Calculated properties

[MACE-MPA-0 (machine-learned potential)] barium vanadium manganese phosphide (BaVMnP₂) [I-4m2, tetragonal]: volume per atom = 20 A^3/atom
[PET-OMat-S (machine-learned potential)] NbAs2 [C2/m], +1.2% biaxial strain in the (001) plane: strain-induced change in total energy = 3.959 meV/atom, mean biaxial stress (tension positive) = 2.712 GPa
[DFT (LDA)] BiHfKO₆Ti [F-43m, cubic] (remark: doubtful): hole eff. mass (directional harmonic avg.) = 1.442 m₀
[DFT (LDA)] Ge6Si5C5 [Cm] (remark: doubtful: it includes the strain energy of another functional's geometry): formation enthalpy = 0.5 eV atom⁻¹
[DFT-PBEsol] Hf3Nb2C4 [C2/m]: volume per atom = 13 A^3/atom
[r2SCAN+D3(BJ)] TaMo3S8 [Imm2]: formation enthalpy = -1.1 eV atom⁻¹
[LAK] Ir₅Cu intermetallic [P4/mmm, tetragonal]: DOS near EF (about ±0.2 eV) = 0.901 states/eV per atom
[DFT (LDA)] As₂Br₂SeTe [Cm, monoclinic]: computed band gap Eg = 0.0 eV
[mBJ] ordered Ga₀.₂Al₀.₈N [I4/m, tetragonal]: computed minimum direct band gap = 5.123 eV
[DFT-PBEsol] Ti5Co4Ag [P4/mmm], +1% uniaxial strain along [110]: cell length a = 2.906 Å, c-axis length = 15.93 Å, ρ = 7.199 g cm⁻³, mean nearest-neighbor separation = 2.554 Å, d_min(Ag–first shell) = 2.866 Å, longest Ag–X distance (X = first-shell neighbor) = 2.906 Å
[MACE-MPA-0 (machine-learned potential)] MgHf₂Pt₄Zn intermetallic [R-3m, rhombohedral], +1.2% uniaxial deformation along [0001]: strain-induced change in total energy = 1.131 meV/atom, uniaxial stress (+ tensile, − compressive) = 1.682 GPa
[DFT-r2SCAN] CaLa2CoBi [Imma], -0.5% biaxial strain in the (001) plane: DOS near EF (about ±0.2 eV) = 0.591 states/eV per atom, strain-induced change in total energy = 0.480 meV/atom, mean biaxial stress (tension positive) = -0.521 GPa
[SCAN+rVV10] Rh2AgGe [P4/mmm], P4/mmm order with 33% unlike pairs (remark: doubtful: it includes the strain energy of another functional's geometry): energy difference ΔE with respect to the Fm-3m ordered configuration = -97.53 meV/atom
[SCAN] TiSi2O6 [C222], at 5 GPa (remark: doubtful): electron band mass = 3.14 m₀
[DFT-PBEsol] barium aluminum zirconium oxide (BaAl₂ZrO₆) [R32, rhombohedral] (remark: doubtful: two programs disagree under PBEsol): electron band mass = 1.44 m₀
[MEAM (force field)] TiAl₂ intermetallic [I4₁/amd, tetragonal], ε_biax = +3% in the (001) plane, all other strains zero: strain-induced change in total energy = 25.48 meV/atom, mean biaxial stress (tension positive) = 7.652 GPa